Calculated properties

Formula, Case, Theory, Remark, Result
reduced-density amorphous InGaZnO₄ (ρ = 4.75 g cm⁻³), "O atom (neighbours Ga at 1.82 Å (which has 3 O), Ga at 1.89 Å (4 O), In at 2.22 Å (5 O); 2.98 Å from the defect) at an O vacancy (charge +2; the missing O was bonded to 1 Ga and 2 Zn; nearest metals Ga at 2.5 Å, Zn at 2.8 Å, Zn at 2.9 Å, In at 3.0 Å and Ga at 3.7 Å)", r2SCAN with half a core hole, such values missed their lab check; a learned potential made the glass, shift of the onset of the O K-edge absorption (relative to the same atom without the defect) -0.47 eV; shift of the centroid of the O K-edge absorption (relative to the same atom without the defect) 0.02 eV
InMe3 adsorbed on α-cristobalite SiO2(101) with 4.9 Si-CH3 per nm², associative (non-dissociative) adsorption at 0.61 nm⁻², r2SCAN+rVV10, not checked against measurements, adsorption energy (negative if bound) -0.50 eV